Compound, Space group, Case, Theory, Remark, Result
GaP, F4̄3m, "Ga knock-on, PKA bonded to 4 P, 144-atom supercell, 0 K, recoil along [1 1 0.17], 28° from the direction to a bonded neighbor, impact parameter 0.5 Å relative to the Ga atom 3.8 Å ahead", r²SCAN molecular dynamics, -, greatest kinetic energy of any other atom (after a recoil of 20.6 eV) 6.5 eV; greatest kinetic energy of any other atom (after a recoil of 24.8 eV) 7.7 eV; greatest kinetic energy of any other atom (after a recoil of 29.7 eV) 9.0 eV; greatest kinetic energy of any other atom (after a recoil of 32.6 eV) 9.7 eV; greatest kinetic energy of any other atom (after a recoil of 35.7 eV) 10.4 eV
GaInO₄Zn, -, "O knock-on, layered structure with Ga/Zn ordering, lattice parameters b < a < c, bonded to 1 Ga and 3 In, 182-atom cell, 0 K, knock-on direction roughly 3° off [010], 43° away from the nearest bond direction, path passing 0.2 Å from the O atom 3.3 Å ahead", r²SCAN molecular dynamics, "may be off, as a trajectory didn't conserve energy well", greatest kinetic energy of any other atom (after a recoil of 15.7 eV) 1.0 eV
BN, F4̄3m, "B knock-on, coordination 4 N, 184-atom box, 0 K, recoil angle ≈3° to [100] and 53° to a PKA-to-neighbor bond vector, impact parameter b = 0.2 Å for B 3.6 Å ahead", r²SCAN molecular dynamics, -, greatest kinetic energy of any other atom (after a recoil of 11.9 eV) 1.4 eV; greatest kinetic energy of any other atom (after a recoil of 14.3 eV) 1.1 eV; greatest kinetic energy of any other atom (after a recoil of 17.2 eV) 0.9 eV; greatest kinetic energy of any other atom (after a recoil of 20.6 eV) 1.0 eV; greatest kinetic energy of any other atom (after a recoil of 24.8 eV) 2.6 eV; greatest kinetic energy of any other atom (after a recoil of 29.7 eV) 8.0 eV
Se₂W, -, "Se knock-on, 2H stacking, CN = 3 (W), N = 150 atoms, T = 0 K, lattice from r2SCAN+rVV10, recoil tilted ~3° from [0001̄], 128° from the vector to a bonded atom, impact parameter b = 0.2 Å for the W 4.9 Å downrange", r²SCAN molecular dynamics, -, greatest kinetic energy of any other atom (after a recoil of 20.6 eV) 2.2 eV; greatest kinetic energy of any other atom (after a recoil of 24.8 eV) 4.0 eV; greatest kinetic energy of any other atom (after a recoil of 29.7 eV) 6.8 eV; greatest kinetic energy of any other atom (after a recoil of 35.7 eV) 10.8 eV; greatest kinetic energy of any other atom (after a recoil of 42.8 eV) 16.0 eV; greatest kinetic energy of any other atom (after a recoil of 46.9 eV) 19.2 eV
GaSb, F4̄3m, "Ga knock-on, PKA bonded to 4 Sb, 144-atom supercell, 0 K, recoil along [0.34 0.92 -1], 49° from the direction to a bonded neighbor, impact parameter 1.1 Å relative to the Ga atom 4.2 Å ahead", r²SCAN molecular dynamics, -, greatest kinetic energy of any other atom (after a recoil of 5.76 eV) 1.3 eV; greatest kinetic energy of any other atom (after a recoil of 6.31 eV) 1.1 eV; greatest kinetic energy of any other atom (after a recoil of 6.91 eV) 0.6 eV